Computed values

Task: estimate the r2SCAN+D3(BJ)-ATM result for C₄H₆N₂S₄ (space group P1̄, No. 2) (at 1 GPa).
Answer: average volume per atom 12 Å³ per atom

Experimentally, unstrained TiNiO3 (R-3) has an ordered moment of 2.3 μB (for Ni, neutron diffraction).
Task: estimate the HSE06 result for ilmenite-type TiNiO₃ (+2% uniaxial strain along [0001], other dimensions held).
Answer: maximum site-projected spin moment 1.727 Bohr magnetons, elastic strain energy 3.456 meV/atom and longitudinal stress in uniaxial tension (+) or compression (−) 5.699 GPa

Task: estimate the HSE06 result for CdMg₃N₂O (space group P4/mmm, No. 123).
Answer: bulk modulus B0 125 GPa

Q: What does PBEsol give for ZnPt₆Sb (space group P4/mmm, No. 123) (+1.2% biaxial strain in the (001) plane)?
A: The N(E) within ~0.2 eV of EF is 0.546 states/eV per atom, the elastic strain energy is 3.415 meV/atom and the mean in-plane normal stress in the tension-positive convention is 2.850 GPa.